Cu (Fm-3m), Ag-P pair (Ag on Cu's site and P on Cu's site), 108-site supercell, 2.68 Å apart, on lattice sites 2.53 Å apart, sharing 4 host neighbours / DFT-r2SCAN / change in the relaxation volume on pairing: 0.2 Å³ / largest displacement of a host atom: 0.08 Å / Bader charge of Ag: -0.12 e / shortest Ag-Cu distance: 2.59 Å / displacement of Ag off the lattice site: 0.00 Å / Bader charge of P: -0.55 e
Br/Si(100)-(2×1) (two Br per dimer, one on each atom), one impact of a neutral 25 eV Xe atom, vertical incidence, aimed 0.1 Å from the highest Si, line passing 0.77 Å from an Br at z = +2.1 Å and 0.10 Å from an Si at z = 0 (z up from the top), slab 0 K, at the projectile's peak force / PBEsol on r²SCAN geometries (remark: not checked against measurements; one trajectory, not a mean) / potential energy (relative to the slab at rest and the projectile far away): 9.04 eV
InP (F-43m), recoiling In atom, bonded to 4 P, 144-atom cell at 0 K, kicked about 3° off [-1-1-1], 68° from pointing at a bonded neighbour, on a line that passes 2.2 Å from the P atom 4.4 Å ahead / r²SCAN molecular dynamics (remark: may be off, as a trajectory didn't conserve energy well) / farthest excursion of the struck atom (after a recoil of 9.95 eV): 3.90 Å / farthest excursion of the struck atom (after a recoil of 10.9 eV): 5.36 Å
heavily vanadium-doped β-Ga₂O₃ (C2/m) with dopants occupying 8.33% of the gallium sites (3.2×10²¹ atoms/cm³), neutral dopant in a periodic supercell, site coordinated by 6 O, undoped r2SCAN lattice parameters, without SOC / LAK on r²SCAN geometries (remark: not checked against measurements; one dopant per cell can't show mixed charge states) / number of free carriers per dopant in the host's bands: 0.00
In-Ga-O in the amorphous phase (In:Ga at. ratio 3:1), In atom (with a share of the trapped electrons; neighbours O at 2.16, 2.18, 2.25, 2.44 and 2.52 Å; nearest metal In at 3.24 Å; 2.05 Å from the defect) at an O vacancy (charge 0; the missing O was bonded to 4 In; nearest metals In at 1.8 Å, In at 2.0 Å, In at 2.4 Å, In at 2.6 Å and In at 3.3 Å) / DFT-r2SCAN (remark: such values missed their lab check, which had only other elements; a learned potential made the glass; it may ionize in a larger cell) / quadrupole coupling C_Q of ¹¹⁵In: 281 MHz / field-gradient asymmetry η: 0.16
Ta₂C (P-3m1), vacancy-mediated migration of Bi, substituting for Ta, as a complex with a vacant Ta site / DFT-r2SCAN (remark: this method missed its lab check) / activation energy of diffusion at a fixed vacancy concentration: 2.74 eV
In-Ga-O in the amorphous phase (In:Ga at. ratio 1:5), O atom (bonded to 1 In and 2 Ga at 1.82 to 2.14 Å) (the higher in coupling of 2 such), quenched structure 6, no defects / LAK on r²SCAN geometries (remark: such values missed their lab check; a learned potential made the glass) / quadrupole coupling C_Q of ¹⁷O: 5.90 MHz
dissociation of adsorbed SiHCl₃ into adsorbed SiCl₃ and H on CO-precovered Co/Si-terminated CoSi(100) (3.4 CO/nm²), periodic surface cell of 1.17 square nanometres / harmonic transition-state theory on r²SCAN+rVV10//rev-vdW-DF2 (remark: the same calculation in rev-vdW-DF2 missed its lab check on clean surfaces' barriers; an earlier saddle may be higher; the slab's lower magnetic state isn't used; may be too fast, as any rise to the separated fragments isn't counted) / log10 of the reaction probability per collision from the gas (300 °C, if the layer doesn't block it): 0.0
HfO₂:Mg (Pca2₁, 6.25% cation-site substitution, 3.12% of O sites vacant for charge balance), Hf₃₀Mg₂O₆₂ SQS (one configuration), (111) film, in-plane strain -2% biaxial, single domain, long axis labelled 1, polarization axis labelled 3 with its sense taken from the fluorite parent / DFT-r2SCAN (remark: not checked against measurements) / elastic constant C44: 84 GPa / elastic constant C55: 85 GPa / elastic constant C66: 111 GPa
Ir6 cluster on a (0001)-oriented α-Al₂O₃ substrate fluorinated to a surface density of 15.3 bridging F/nm², no chemical reaction with the support / r²SCAN+rVV10 (remark: this method missed its lab check; the program warned about an electronic state; the flat form isn't level) / energy of the heaped or upright form less the flat-lying form: -0.61 eV
the reactant complex of the gas-phase ligand exchange PtF6 + SiH3N(CH3)2 → Pt(N(CH3)2)F5 + SiH3F, triplet / ωB97X-D3(BJ) / Si-F distance (bond that the reaction forms): 2.25 Å / Si-F Mayer bond order (bond that the reaction forms): 0.23
α-cristobalite SiO₂(101) with a single-silanol density of 4.9 nm⁻², plus 0.6 HCl/nm², recoil ejection of H2O from the surface, E_recoil = 0.7042 eV applied to H₂O as a whole along the outward surface normal, no covalent bond to the surface, O 0.34 Å below the topmost atom, 1.63 nm² surface cell, 0 K, one trajectory / r²SCAN molecular dynamics (remark: may be off, as the trajectory didn't conserve energy well) / rise of the H2O (at 19.3 fs): 0.52 Å / rise of the H2O (at 40.3 fs): 1.02 Å / rise of the H2O (at 65.8 fs): 1.52 Å / rise of the H2O (at 95.8 fs): 2.00 Å
amorphous In-Ga-Zn-O (In:Ga:Zn = 1:2:1), Ga atom (bonded to 4 O; 3.97 Å from the defect) at an O vacancy holding one H (charge -1; as H on metal; the missing O was bonded to 1 In and 2 Ga; nearest metals Ga at 1.9 Å, In at 2.0 Å, Ga at 2.5 Å, Zn at 2.7 Å and In at 3.1 Å) / HSE06 on r²SCAN geometries (remark: such values missed their lab check; a learned potential made the glass; metals trap two of the electrons, and in HSE06 such forms are almost never as stable as charge +1; includes a lasting rearrangement of the glass; the sign means little, as η is near 1) / quadrupole coupling C_Q of ⁷¹Ga: -18.6 MHz
reaction HCOOH* → HCO* + OH* on Ir(111) precovered with 1.9 (MeCp) per nm², periodic surface cell of 1.61 square nanometres / optB88-vdW//rev-vdW-DF2 (remark: the same calculation in rev-vdW-DF2 missed its lab check on clean surfaces' barriers; any barrier to entering the layer is left out) / energy of the transition state relative to the gas-phase reactant: -0.37 eV
IrO₂ (P4₂/mnm), He at a vacancy trap on the O sublattice, He coordination: 5 O + 2 Ir / RPBE on rescaled r²SCAN geometries (remark: not checked against measurements) / binding energy of interstitial He to the vacancy (positive if they attract, without zero-point energy): 0.25 eV / binding energy of interstitial He to the vacancy (positive if they attract, with zero-point energy from r2SCAN): 0.25 eV
gas-phase reaction Ir(CH₃O)₂F₄ + CH₃OH → Ir(CH₃O)₃F₃ + HF / ωB97X-D3(BJ) / activation entropy at 298 K and 1 bar (from separated reactants, quartet path): -141.0 J/(mol K) / zero-point contribution to the activation enthalpy (from separated reactants, quartet path): -9.1 kJ/mol
ZnO, (Cu_Zn + Na_Zn) complex, charge 0, Cs symmetry, atom: the defect's Na, with 4 O as neighbours / HSE06 at r²SCAN's lattice / single-atom (Einstein) wavenumber (stiffest axis, with all other atoms held): 288 cm-1
interstitial O atom in the vicinity of the a-HfO₂/a-In₂O₃ interface, 1.7 Å into the amorphous HfO2 from interface 2, bonded to 2 In + 1 O at charge +2, bonded to 2 Hf + 1 In at charge -2 / DFT-HSE06 (remark: one site in one model) / net spin moment (charge state 0): 0.00 μB / length of the O atom's shortest bond, to O (charge state 0): 1.458 Å / intrinsic atomic orbital (IAO) charge of the O atom (charge state 0): -0.40 e
reconstructed clean β-Si₃N₄(0001) surface after adsorption of 4.7 HF molecules per nm², removal of one surface atom as SiF4(g), in-plane supercell area: 1.50 nm2 / RPBE//r²SCAN+rVV10 (remark: not checked against measurements; a rebuilt layer, which a real surface needn't reach; an upper bound) / removal energy (at the easiest site found, with any ligands taken from the surface): 7.21 eV
Al(CH₃)Cl₂* on Al-terminated Ni₂Al₃(10-11) / RPBE//rev-vdW-DF2 (remark: the same calculation in rev-vdW-DF2 missed its lab check) / adsorption energy (negative if bound): -1.61 eV / formation energy (against Al(s), CH4(g), HCl(g) and H2(g)): -3.03 eV
gaseous Ga(OH)3, name: trihydroxogallium / binary-encounter-Bethe (BEB) theory on Hartree-Fock orbitals with an ωB97M-V threshold (remark: this method missed its lab check) / peak total electron-impact ionization cross section: 7.93 Å²
clean Si(001)-(2×1) surface, reaction SiH2Cl2(g) → SiHCl2* + H* (dissociative adsorption; SiHCl2 goes to the Sb atom and H to the Si atom) at the two atoms of one dimer (bare Si and bare Sb), 2.36 nm² simulation cell / HSE06-D3(BJ)//r²SCAN+rVV10 (remark: not checked against measurements; a bare dimer is flat rather than buckled in some state) / adsorption energy before reaction (negative if bound): -0.66 eV / reaction energy (from the separated reactants to the product, at the best site found): -1.07 eV
diffusion of the pair of substitutional Ag and a vacancy on Al sites along the coincidence interface of Al3Sc(111) with O-terminated α-quartz SiO2(0001), 3:4 lattice match, 30° rotation, strains of 1.7% and 1.7% in SiO₂ / DFT-r2SCAN (remark: this method missed its lab check; an idealized interface; a lower structure may exist) / migration barrier (along [10-1]): 2.06 eV / migration barrier (along [-12-1]): 2.06 eV / migration barrier in the easiest direction minus the bulk's: 0.95 eV / migration barrier in the easiest direction minus the bulk's, plus the segregation energy: -0.88 eV
otherwise H-saturated 3C-SiC(001)-2×1 slab, reaction H(g) + SiH2Cl* → SiH2* + HCl(g) (abstraction by a radical) at a surface Si atom, adjacent Si-H group, surface supercell of 1.52 nm² / r²SCAN+rVV10 (remark: not checked against measurements) / adsorption energy before reaction (negative if bound): -0.09 eV / reaction energy (from the separated reactants to the separated products): 0.05 eV / reaction energy (from the separated reactants to the adsorbed products, before desorption): -0.08 eV / desorption energy of the gaseous product: 0.13 eV